DFT-PBE gives a sheet of Mo2Ta2Se3Te5 a density of states within about 0.2 eV of the Fermi energy of 0.421 states/eV per atom.
DFT-PBEsol predicts that PtCoSi2 (Pmc21) (uniaxial strain ∥ [100]: -2.4%) has a density of states within about 0.2 eV of the Fermi energy of 0.274 states/eV per atom.
SCAN predicts that ScCo3C (Pm-3m) (remark: doubtful) has a density of states within about 0.2 eV of the Fermi energy of 0.372 states/eV per atom.
DFT-PBE gives δ-TiN (applied [001]–[110] shear of +3%) a density of states within about 0.2 eV of the Fermi energy of 0.426 states/eV per atom, an average electron speed at the Fermi level of 6.938 10⁵ m/s, a strain-induced change in total energy of 4.408 meV atom⁻¹ and a shear stress of 4.928 GPa.
DFT-PBE predicts that Sn4SiC3 (Pmm2) (remark: doubtful) has a density of states within about 0.2 eV of the Fermi energy of 0.355 states/eV per atom.
DFT-r2SCAN predicts that Ge3SiC2 (P3m1) (pressurized to 4 GPa) has a density of states within about 0.2 eV of the Fermi energy of 0.189 states/eV per atom.
DFT-r2SCAN predicts that AgCuSn (I4mm) (at 4 GPa) has a density of states within about 0.2 eV of the Fermi energy of 0.273 states/eV per atom and an average electron speed at the Fermi level of 10.85 10⁵ m/s.
DFT-PBE gives Pd2Au3Cu2Si3 (P2/m) (uniaxial strain ∥ [010]: +1.6%) (remark: doubtful: the k-mesh, or the interpolation on it, may be too coarse) a density of states within about 0.2 eV of the Fermi energy of 0.313 states/eV per atom.
DFT (LDA) gives Pb2Ga2Te5 (P-3m1) a density of states within about 0.2 eV of the Fermi energy of 0.399 states/eV per atom.
DFT (LDA) gives Sb4As3I3 (Cm) a density of states within about 0.2 eV of the Fermi energy of 0.153 states/eV per atom.
DFT-PBE gives IrAl (Pnma) a density of states within about 0.2 eV of the Fermi energy of 0.457 states/eV per atom.
DFT-PBE gives Hf2Zr3C5 (R-3m) a density of states within about 0.2 eV of the Fermi energy of 0.149 states/eV per atom.
DFT-PBEsol predicts that AlGaBi2 (P4/mmm) has a density of states within about 0.2 eV of the Fermi energy of 0.554 states/eV per atom.
rev-vdW-DF2 gives Ge2SbGaTe5 (P3m1) ((0001) biaxial strain, ε = +0.75%) a density of states within about 0.2 eV of the Fermi energy of 0.279 states/eV per atom, a strain-induced change in total energy of 0.583 meV atom⁻¹ and a mean in-plane normal stress in the tension-positive convention of 0.486 GPa.
DFT (LDA) gives CaZrCo4Si4 (C2/m) (uniaxial strain ∥ [010]: -2.25%) (remark: doubtful: the average over energy may be far from the value at the Fermi level itself, and can even change the other way) a density of states within about 0.2 eV of the Fermi energy of 0.551 states/eV per atom.
DFT-r2SCAN gives Pb2ZnSeTe2 (I4mm) (remark: doubtful) a density of states within about 0.2 eV of the Fermi energy of 0.067 states/eV per atom.
r²SCAN+rVV10 predicts that TaVN2 (Cm) has a density of states within about 0.2 eV of the Fermi energy of 0.397 states/eV per atom.
optB88-vdW predicts that WPt (P4/mmm) has a density of states within about 0.2 eV of the Fermi energy of 0.733 states/eV per atom and an average electron speed at the Fermi level of 4.560 10⁵ m/s.
DFT-r2SCAN predicts that Sr2ZrNbO6 (P4/mmm) (pressurized to 8 GPa) has a density of states within about 0.2 eV of the Fermi energy of 0.212 states/eV per atom.
LAK predicts that SbTe3 (R3m) (pressurized to 8 GPa) has a density of states within about 0.2 eV of the Fermi energy of 0.530 states/eV per atom and an average electron speed at the Fermi level of 9.800 10⁵ m/s.
PW91 predicts that TiNbO4 (I-4m2) has a density of states within about 0.2 eV of the Fermi energy of 0.588 states/eV per atom, a spin polarization near E_F of 71.79 % and a largest on-site spin moment of 0.406 μ_B.
DFT-PBEsol gives Ta3Si5 (P4/mmm) a density of states within about 0.2 eV of the Fermi energy of 0.769 states/eV per atom.
DFT-PBEsol predicts that LaAgO3 (Pm-3m) (pressurized to 10 GPa) has a density of states within about 0.2 eV of the Fermi energy of 0.162 states/eV per atom.
DFT-PBEsol gives ScCuSi (P-62m) a density of states within about 0.2 eV of the Fermi energy of 0.199 states/eV per atom.
DFT (LDA) predicts that TaCo2Al (P4/mmm) has a density of states within about 0.2 eV of the Fermi energy of 0.749 states/eV per atom and an average electron speed at the Fermi level of 3.629 10⁵ m/s.
DFT-PBEsol predicts that HfTi3Si4 (Pm) ((001) biaxial strain, ε = -1.5%) has a density of states within about 0.2 eV of the Fermi energy of 0.303 states/eV per atom.
DFT-PBEsol gives TiNiSi2 (P4/mmm) (uniaxial strain ∥ [001]: +1.6%) a density of states within about 0.2 eV of the Fermi energy of 0.495 states/eV per atom, an average electron speed at the Fermi level of 4.193 10⁵ m/s, a strain-induced change in total energy of 1.955 meV atom⁻¹ and a σ_uniaxial (tensile > 0) of 3.319 GPa.
PBE+D3(BJ) predicts that MgMnPCl (R3m) (remark: not the ground state) has a density of states within about 0.2 eV of the Fermi energy of 0.603 states/eV per atom, an average electron speed at the Fermi level of 2.042 10⁵ m/s, a spin polarization near E_F of -64.08 % and a largest on-site spin moment of 3.849 μ_B.
DFT-PBE gives OsRuB4 (Pmm2) ((001) biaxial strain, ε = +1%) a density of states within about 0.2 eV of the Fermi energy of 0.214 states/eV per atom.
DFT-PBEsol gives MnFeTi2O6 (R3) (at 4.5 GPa) a density of states within about 0.2 eV of the Fermi energy of 0.398 states/eV per atom, a spin polarization near E_F of 88.21 % and a largest on-site spin moment of 3.432 μ_B.
PBE+D3(BJ) predicts that MoReS2Se2 (P-6m2) ((0001) biaxial strain, ε = -1%) has a density of states within about 0.2 eV of the Fermi energy of 0.339 states/eV per atom, a strain-induced change in total energy of 2.051 meV atom⁻¹ and a mean in-plane normal stress in the tension-positive convention of -1.958 GPa.
DFT-r2SCAN gives HfTiN2 (Pmmn) a density of states within about 0.2 eV of the Fermi energy of 0.359 states/eV per atom.